Compound, Symmetry, Method, Hole effective mass m_h* at 2° from [001] [mₑ], Hole mass 6° off [1−10] [mₑ]
Bi2CrPaO6, P1, r²SCAN+U, 1.3, 14